Calculated properties

compound	system	theory	remark	result
InGaZnO₄ (amorphous)	O atom (bonded to 3 In and 1 Zn at 1.94 to 2.25 Å), defect-free, quenched sample 3	r²SCAN	such values missed their lab check; a learned potential made the glass	¹⁷O QCC (C_Q) -1.61 MHz; asymmetry parameter η of the electric field gradient tensor 0.85
amorphous In-Ga-Zn-O (In:Ga:Zn = 1:3:2)	O atom (bonded to 1 In and 2 Zn at 1.87 to 2.09 Å), defect-free, quenched sample 5	LAK on r2SCAN geometries	such values missed their lab check; a learned potential made the glass	¹⁷O QCC (C_Q) 4.04 MHz
a-InZnO (In:Zn = 5:1)	O atom (of a hydroxyl; neighbours In at 2.24 Å (which has 6 O), In at 2.27 Å (6 O), In at 2.33 Å (6 O); H at 1.007 Å; 1.01 Å from the defect) at interstitial H (charge +1; as a hydroxyl; nearest metals Zn at 2.2 Å, In at 2.5 Å, In at 2.5 Å, Zn at 2.7 Å and In at 2.8 Å)	HSE06 on r2SCAN geometries	such values missed their lab check; a learned potential made the glass; the sign means little, as η is near 1	¹⁷O QCC (C_Q) 4.43 MHz; asymmetry parameter η of the electric field gradient tensor 0.86
amorphous In-Ga-Zn-O (In:Ga:Zn = 1:2:1)	O atom (bonded to 3 Ga; 2.74 Å from the defect) at an O vacancy holding one H (charge +1; as H on metal; the missing O was bonded to 3 Ga; nearest metals Ga at 1.9 Å, Ga at 2.3 Å, Ga at 2.3 Å, Zn at 2.5 Å and Ga at 3.4 Å)	HSE06 on r2SCAN geometries	such values missed their lab check; a learned potential made the glass	¹⁷O QCC (C_Q) 5.60 MHz
amorphous In-Ga-Zn-O (In:Ga:Zn = 2:1:2)	O atom (bonded to 2 In, 1 Ga and 1 Zn; 2.90 Å from the defect) at an O vacancy holding one H (charge +1; as H on metal; the missing O was bonded to 3 In and 1 Ga; nearest metals Ga at 1.8 Å, In at 2.4 Å, In at 2.5 Å, In at 2.5 Å and Ga at 3.6 Å)	LAK on r2SCAN geometries	such values missed their lab check; a learned potential made the glass	¹⁷O QCC (C_Q) 2.80 MHz
amorphous In-Ga-Zn-O (In:Ga:Zn = 4:1:1)	O atom (bonded to 3 In and 1 Zn; 3.07 Å from the defect) at an O vacancy holding one H (charge -1; as H on metal; the missing O was bonded to 3 In and 1 Ga; nearest metals In at 1.6 Å, In at 1.7 Å, In at 2.5 Å, In at 3.3 Å and In at 3.4 Å)	LAK on r2SCAN geometries	such values missed their lab check; a learned potential made the glass; it may ionize in a larger cell; metals trap two of the electrons, and in HSE06 such forms are almost never as stable as charge +1	¹⁷O QCC (C_Q) 3.29 MHz
amorphous In-Ga-Zn-O (In:Ga:Zn = 2:1:1)	O atom (bonded to 3 In and 1 Zn at 1.92 to 2.28 Å), defect-free, quenched sample 1	r2SCAN with semicore states	such values missed their lab check; a learned potential made the glass	¹⁷O QCC (C_Q) 1.77 MHz
amorphous In-Zn oxide (In:Zn = 1:1)	O atom (bonded to 1 In and 3 Zn at 1.87 to 2.27 Å), defect-free, quenched sample 3	LAK on r2SCAN geometries	such values missed their lab check; a learned potential made the glass	¹⁷O QCC (C_Q) 2.84 MHz
amorphous In-Ga-Zn-O (In:Ga:Zn = 2:2:1)	O atom (bonded to 2 Ga and 2 Zn at 1.87 to 2.12 Å), defect-free, quenched sample 7	r²SCAN	such values missed their lab check; a learned potential made the glass; the sign means little, as η is near 1	¹⁷O QCC (C_Q) -3.18 MHz; asymmetry parameter η of the electric field gradient tensor 0.97
amorphous In-Ga-Zn-O (In:Ga:Zn = 3:1:2)	O atom (bonded to 1 In, 1 Ga and 2 Zn at 2.00 to 2.16 Å), defect-free, quenched sample 1	LAK on r2SCAN geometries	such values missed their lab check; a learned potential made the glass	¹⁷O QCC (C_Q) -2.54 MHz
amorphous In-Ga-Zn-O (In:Ga:Zn = 5:1:6)	O atom (bonded to 2 In and 2 Zn at 1.98 to 2.27 Å), defect-free, quenched sample 4	LAK on r2SCAN geometries	such values missed their lab check; a learned potential made the glass	¹⁷O QCC (C_Q) 2.28 MHz
amorphous In-Ga-Zn-O (In:Ga:Zn = 1:1:2)	O atom (bonded to 1 In and 3 Zn; 3.29 Å from the defect) at an O vacancy holding one H (charge -1; as H on metal; the missing O was bonded to 1 Ga and 2 Zn; nearest metals Ga at 1.8 Å, Zn at 2.0 Å, Zn at 2.6 Å, Zn at 3.2 Å and Zn at 3.7 Å)	r²SCAN	such values missed their lab check; a learned potential made the glass; it may ionize in a larger cell; metals trap two of the electrons, and in HSE06 such forms are almost never as stable as charge +1; includes a lasting rearrangement of the glass	¹⁷O QCC (C_Q) 1.98 MHz; asymmetry parameter η of the electric field gradient tensor 0.58